formula & space group & case & method & remark & result \\
\hline
an As vacancy near the interface of Al2O3 on Ga-terminated GaAs(001) & - & 1.7 Å into the GaAs from interface 1, the upper cation-terminated (001) face of GaAs against Al2O3 & TASK & one site in one model; the defect moves or rebonds away from this site; includes a wider rearrangement of the stack; the same calculation in HSE06 missed its lab check & energy of the -1/-3 transition level relative to the valence-band edge of GaAs 0.90 eV \\
cubic In$_2$O$_3$ & - & N–vacancy defect pair ($\mathrm{N_{O}}$–$\mathrm{V_{O}}$), spin state with total moment 1 μB for defect charge +2 and 0 μB for defect charge +1, metastable form of the defect at charge +2 & DD-r2SCAN + one-dimensional multiphonon theory with HSE06 coupling & one charge is never the lowest (negative U); the host also self-traps holes; the repulsion is overstated; such values missed their lab check badly, and real capture can be far faster & direct non-radiative multiphonon capture cross-section for holes at 300 K, defect initially in charge state +1 1.4e-20 cm² \\
N2H4 adsorbed on Mo(110) precovered with 7.1 CO per nm² & - & 1.12 nm² cell & rev-vdW-DF2 & - & net QTAIM charge on the adsorbate 0.22 e; work function change upon adsorption, ΔΦ -0.93 eV; maximum harmonic vibrational wavenumber of the adsorbate 3384 cm-1 \\
Si(110), with one H on each top Si atom, then modified (added HCl: 1.6 per nm²) & - & recoil ejection of Cl from the surface, kick along the outward normal to the Cl atom, which has 1 Cl-Si bond to the surface and is outermost, 1.25 nm² cell at 0 K & r2SCAN molecular dynamics & this method missed its lab check on differences between elements' cohesive energies & threshold recoil energy at which the Cl leaves as Cl$_2$(SiH) 4.15 eV \\
O interstitial near the interface of noncrystalline SiO$_2$ on noncrystalline InGaZnO$_4$ (model 2) & - & 4.0 Å deep in a-InGaZnO$_4$ from interface 2, coordination 2 In + 1 Zn (q = +2), 2 In + 1 Zn (q = -2) & TASK & one site in one model; a metastable level in HSE06; the glass itself may hold the carrier; the defect moves or rebonds away from this site; not converged with the cell's size; its depth differs with its charge; the same calculation in HSE06 missed its lab check & E(-1/-2) − E$_V$, with E$_V$ of amorphous InGaZnO$_4$ 0.29 eV \\
bare (010) surface of NiSi (space group Pnma, b < a and b < c) & - & C atom (in C6H7; bonded to H and 2 C, and to Ni of the surface; one of 3 alike) of reacted Pt(MeCp)Me3 (split into C2H6Pt (on Ni and Si), C6H7 (on Ni and Si) and CH3 (on Si)), adsorbate coverage of 0.89 per nm² & r2SCAN ΔSCF on r2SCAN+rVV10 geometries & its lab check passed, but had no case like this; the thin slab distorts; the surface is metastable, as it has a lower form; other products may be lower & binding energy of the C 1s photoemission line (zero at the Fermi level, calibrated using one measured line) 284.30 eV \\
zinc blende GaSb & F$\bar{4}$3m, #216 & Sb vacancy, net magnetization 1 μB (q = 0), 0 μB (q = -1) & DFT-HSE06 & one charge is never the lowest (negative U); the same atoms are lower as another defect; one vibration describes it poorly; from an extrapolated curve; such barriers missed their lab check, and real ones can be far lower & Marcus barrier for electron capture in charge state 0 0.00 eV; E$_b$,p (classical, CC diagram, q = -1 before capture) 0.00 eV; Marcus hole-capture barrier, q = -1 0.00 eV \\
amorphous indium gallium oxide with an atomic In:Ga ratio of 1:1 & - & O atom (neighbours Ga at 1.87 Å (which has 5 O), Ga at 1.91 Å (5 O), In at 2.25 Å (6 O)), sample 6, generated by quenching, no defect introduced, smeared by 1 eV, energy axis anchored to the peak position measured for ZnO & r2SCAN with half a core hole & not checked against measurements; a learned potential made the glass & oxygen K-edge photoabsorption cross section at peak 1 of 3 0.84 Mb; absolute height of the 2nd of 3 peaks in the oxygen K-edge absorption spectrum 0.96 Mb; O K-edge XAS peak height (absolute cross section, 3rd of 3 peaks) 1.13 Mb \\
bare Ta(110) & - & ordered monolayer of the alkyne C10H18 (R-C≡CH → RCC* + ½ H2, R = octyl), 4.35 molecules per nm², 1 per cell & optB88-vdW on rev-vdW-DF2 geometries & not checked against measurements; noisy by about 0.05 eV & work function of the surface without the monolayer 4.99 eV \\
low-cristobalite SiO$_2$(101) carrying 4.9 single (Q³) SiOH groups per 100 Å² & - & reaction O-SiH2(OH)* + H2O → O-SiH(OH)2* + H2 (co-reactant's ligand exchange; following O-H* + SiH2(NEt2)2 → O-SiH2(NEt2)* + HNEt2 and then O-SiH2(NEt2)* + H2O → O-SiH2(OH)* + HNEt2; the grafted Si is bonded to one O of the surface), lateral cell size 1.63 nm² & HSE06-D3(BJ)//r2SCAN+rVV10 with a CCSD(T) cluster correction & r2SCAN+rVV10 missed its lab check on barriers; a higher saddle may lie on the way & E$_a$ (from the adsorbed state) 1.80 eV; TS energy relative to isolated reactants 1.05 eV; transition-state energy relative to the adsorbed products 2.34 eV \\
monoclinic HfO$_2$ & - & Ba–vacancy defect pair ($\mathrm{Ba_{Hf}}$–$\mathrm{V_{O}}$), O site surrounded by 3 Hf atoms averaging 2.08 Å away, m$_{tot}$(q = -2) = 0 μB, m$_{tot}$(q = -3) = 1 μB & DD-r2SCAN & - & ΔQ (-2/-3) 2.21 amu^½ Å; maximum atomic displacement between charge states -2 and -3 0.12 Å \\
Si$_{32}$C$_{16}$O$_{48}$H$_{32}$ supercell representing OSG (SiCOH) with one CH$_2$ bridge per three oxygen bridges & - & reaction Si-O + CH3OH → Si-OCH3 + H-O of one molecule with one Si-O bond, at one 1.64 Å bond in a bridge with Si–O–Si angle 135°, chosen for an energetically low product, nearest neighbours 3 O and 1 C for the attacked Si and 2 Si for the leaving O & r2SCAN+rVV10 & the glass is a bond-switching model & calculated Γ-point band gap of the cell before the molecule is introduced 5.35 eV; calculated Γ-point band gap of the supercell in the pre-reaction complex 5.30 eV; calculated E$_g$(Γ) at the transition state 5.37 eV; calculated supercell band gap at Γ in the product state 5.37 eV \\